Computed values

Q: What does r2SCAN meta-GGA give for Pd4Ag3Al (I4/mmm)?
A: The unscreened Drude plasma energy is 5.42 eV, the smallest principal Drude plasma energy ħω_p is 5.18 eV, the −ε1/ε2 at 633 nm is 0.34, the solar absorptance of an opaque sample is 34 %, the VLT (10 nm film) is 28 % and the bandwidth of hyperbolic dispersion is 0.00 eV.

Q: What does r2SCAN meta-GGA give for Y2Mg2Ge3 (C2/m)?
A: The average interband contribution to Im(ε) in the 800–2500 nm range is 18.